Calculated properties

BaCuAs2O7 in P2_1/c was studied in r2SCAN+U, where its magnetization M equals 0.00 μB per atom.

Pt4SeS3 in P-42m was studied in Meep, on r2SCAN with the gap of HSE06, where its WGP extinction ratio at 193 nm equals 36.4 dB and its transmission of the wire grid at 193 nm equals 27 %.

Within DFT (r2SCAN), the (010) surface plane of scandium titanium oxide (Sc4Ti3O12) in P-1 is found to have a surface formation energy of 1.09 J/m2.

Within r2SCAN+rVV10, rubidium manganese telluride (Rb2Mn3Te4) in Ibam is found to have an E_form of -0.91 eV per atom.

AgCd3 in Fm-3m was studied in G0W0 from r2SCAN, where its G0W0 quasiparticle lifetime of electrons 2 eV above the Fermi level equals 17.8 fs, its G0W0 electron inelastic scattering length at 2 eV equals 28.7 nm, its G0W0 electron inelastic scattering length at 5 eV equals 5.7 nm, its τh at 2 eV (G₀W₀) equals 15.6 fs and its hole λ_inel (2 eV, G₀W₀) equals 21.8 nm.

Within DFT (r2SCAN), Mo3SBr3 in R-3 is found to have a V/N of 25.3 Å³/atom.

LiSc2Ag in F-43m was studied in r2SCAN, from the optical spectrum, where its plasma frequency of the conduction electrons equals 1.69 eV.

Within Meep, on r2SCAN, intermetallic Sc2ZrRu3 in P-3m1 (gap: HSE06, wavelength: 365, period: 100, width: 30, height: 120) is found to have a WGP extinction ratio at 365 nm of 38.8 dB and a transmission of the wire grid at 365 nm of 67 %.